Computed values

We ran TM on SnTe₂ (space group I4/mmm) and found that its density of states within about 0.2 eV of the Fermi energy is 0.634 states/eV per atom.
We ran GGA-PBEsol on epsilon-Fe (-0.75% biaxial strain in the (11-20) plane) and found that its density of states within about 0.2 eV of the Fermi energy is 1.171 states/eV per atom, its average band velocity magnitude at EF is 3.817 10⁵ m/s, its strain energy is 2.494 meV per atom and its average in-plane stress (tensile positive) is -5.269 GPa.